## AuAlS2 (Ibam), Si substituting for Al, 1 in 8
r2SCAN-L results
remark: doubtful: it includes the strain energy of another functional's geometry
ΔE$_{sub}$: 3.23 eV

## LiNbO3-type MgTiO3 (R3c), Ir substituting for Mg, 1 in 8
DFT (r2SCAN) results
ΔE$_{sub}$: 7.07 eV

## BaIn$_{2}$O$_{4}$ (P2$_{1}$/m, No. 11), $\mathrm{Si_{In}}$ (site 1 of 2), site fraction 1/8
DFT-PBEsol results
ΔE$_{sub}$: -0.91 eV

## Na$_{3}$NpO$_{4}$ (Fmmm, No. 69), $\mathrm{N_{O}}$ (site 2 of 3), site fraction 1/16
SevenNet-l3i5 (machine-learned potential) results
ΔE$_{sub}$: 3.46 eV

## BaSrCu (P1), Au substituting for Cu (site 2 of 2), 1 in 12
hybrid DFT (HSE06) results
remark: doubtful: it includes the strain energy of another functional's geometry
ΔE$_{sub}$: -1.33 eV

## TaNb2WP4 (Pmm2), Ti substituting for Nb (site 2 of 2), 1 in 8
PET-OMAD-S (machine-learned potential) results
ΔE$_{sub}$: -0.42 eV

## InAl$_{3}$P$_{2}$Sb$_{2}$ (Cmm2, No. 35), $\mathrm{Ge_{Sb}}$, site fraction 1/8
DFT-PBEsol results
ΔE$_{sub}$: 0.64 eV

## Mg$_{14}$CuBi (P$\bar{6}$m2, No. 187), $\mathrm{Mn_{Mg}}$ (next to 12 Mg), site fraction 1/28
DFT (r2SCAN) results
ΔE$_{sub}$: 0.17 eV

## In2S3 (R-3c), As substituting for S, 1 in 18
DFT (LDA) results
remark: doubtful: it includes the strain energy of another functional's geometry
ΔE$_{sub}$: 2.34 eV

## Y$_{4}$C$_{2}$Te (P2$_{1}$/m, No. 11), $\mathrm{P_{Te}}$, site fraction 1/4
DFT-PBEsol results
ΔE$_{sub}$: -0.20 eV

## La$_{2}$Pt$_{4}$CuSi$_{3}$ (C222, No. 21), $\mathrm{Zn_{Pt}}$ (site 1 of 3), site fraction 1/12
BEEF-vdW results
remark: doubtful: it includes the strain energy of another functional's geometry
ΔE$_{sub}$: 1.18 eV

## chalcostibite CuSbS2 (Pnma), Pd substituting for Cu, 1 in 8
r2SCAN+D3(BJ) results
ΔE$_{sub}$: 0.96 eV

## PtSbSe (P2$_{1}$3, No. 198), $\mathrm{Bi_{Sb}}$, site fraction 1/16
DFT-PBEsol results
ΔE$_{sub}$: 0.26 eV

## Y$_{2}$O$_{2}$BrI (P4mm, No. 99), $\mathrm{Te_{Br}}$, site fraction 1/4
DFT (LDA) results
remark: doubtful: it includes the strain energy of another functional's geometry
ΔE$_{sub}$: 3.14 eV

## CdZn$_{7}$S$_{6}$Se$_{2}$ (P1, No. 1), $\mathrm{Te_{Se}}$ (next to 4 Zn), site fraction 1/4
hybrid DFT (HSE06) results
ΔE$_{sub}$: 0.86 eV

## CaAl2Se4 (Cccm), In substituting for Al, 1 in 12
MS0 results
remark: doubtful: it includes the strain energy of another functional's geometry
ΔE$_{sub}$: 1.32 eV

## hexagonal La2O3 (P-3m1), Sc substituting for La, 1 in 18
DFT-PBEsol results
ΔE$_{sub}$: 0.36 eV

## InGa4N5 (Imm2), As substituting for N (next to 2 Ga and 2 In), 1 in 15
r2SCAN+D3(BJ)-ATM results
remark: doubtful: it includes the strain energy of another functional's geometry
ΔE$_{sub}$: 2.67 eV

## Cd$_{4}$S$_{3}$Te (Pm, No. 6), $\mathrm{In_{Cd}}$ (site 2 of 4), site fraction 1/16
DFT (r2SCAN) results
ΔE$_{sub}$: 0.95 eV

## ThSi2-type yttrium disilicide, $\mathrm{Ti_{Y}}$, site fraction 1/10
AM05 results
remark: doubtful: it includes the strain energy of another functional's geometry
ΔE$_{sub}$: 1.80 eV

## GeBi$_{4}$STe$_{6}$ (P$\bar{3}$m1, No. 164), $\mathrm{Cl_{Te}}$ (site 3 of 3), site fraction 1/18
optPBE-vdW results
remark: doubtful: it includes the strain energy of another functional's geometry
ΔE$_{sub}$: -0.59 eV

## Sr$_{3}$CaIrO$_{6}$ (R$\bar{3}$c, No. 167), $\mathrm{S_{O}}$, site fraction 1/24
MACE-MPA-0 (machine-learned potential) results
ΔE$_{sub}$: 2.62 eV

## Au$_{5}$Cu$_{3}$Sn$_{8}$ (P$\bar{3}$m1, No. 164), $\mathrm{Si_{Sn}}$ (site 4 of 4), site fraction 1/24
PET-MAD-S 1.6 (machine-learned potential) results
ΔE$_{sub}$: 0.72 eV

## BaIrGa$_{6}$ (P4/mmm, No. 123), $\mathrm{La_{Ba}}$, site fraction 1/4
rMS-RPBEl results
remark: doubtful: it includes the strain energy of another functional's geometry
ΔE$_{sub}$: -0.90 eV

## SnSi3C2Ge2 (P3m1), Al substituting for Si (next to 3 C and 1 Ge), 1 in 12
DFT-PBEsol results
ΔE$_{sub}$: -1.34 eV

## Hf$_{3}$ZrS$_{2}$Se$_{6}$ (P3m1, No. 156), $\mathrm{Br_{S}}$ (site 1 of 2), site fraction 1/8
rVV10 results
ΔE$_{sub}$: 0.40 eV

## Mg$_{3}$Au$_{2}$Zn$_{4}$ (C2/m, No. 12), $\mathrm{Hg_{Zn}}$ (next to 2 Au, 6 Mg and 2 Zn), site fraction 1/16
vdW-DF3-opt1 results
remark: doubtful: it includes the strain energy of another functional's geometry
ΔE$_{sub}$: 0.00 eV

## CsCl-type osmium monosilicide, $\mathrm{Ru_{Os}}$, site fraction 1/16
MACE-MPA-0 (machine-learned potential) results
ΔE$_{sub}$: -0.59 eV

## GdIr2Si2 (I4/mmm), Ga substituting for Si, 1 in 10
PET-OMat-S (machine-learned potential) results
remark: not the ground state
ΔE$_{sub}$: 0.79 eV

## tetradymite (Bi$_{2}$Te$_{2}$S) (R$\bar{3}$m, No. 166), $\mathrm{Sb_{Bi}}$, site fraction 1/14
DFT (r2SCAN) results
remark: doubtful: it includes the strain energy of another functional's geometry
ΔE$_{sub}$: 0.37 eV

## W$_{2}$MoSe$_{2}$Te$_{4}$ (P$\bar{6}$m2, No. 187), $\mathrm{Nb_{Mo}}$, site fraction 1/4
rVV10 results
remark: doubtful
ΔE$_{sub}$: -1.00 eV

## Mg$_{4}$Zn$_{4}$S$_{5}$Te$_{3}$ (P3m1, No. 156), $\mathrm{Bi_{Te}}$ (site 3 of 3), site fraction 1/9
DFT-PBEsol results
remark: doubtful
ΔE$_{sub}$: 2.05 eV